Simulation summary

RPBE predicts that F2 adsorbed on the bare (110) facet of Mo (coverage 0.89 per nm², reacted: split into 2 × F (on Mo), 1 F-F bond opened) has a shortest bond from adsorbate F to surface Mo of 2.16 Å.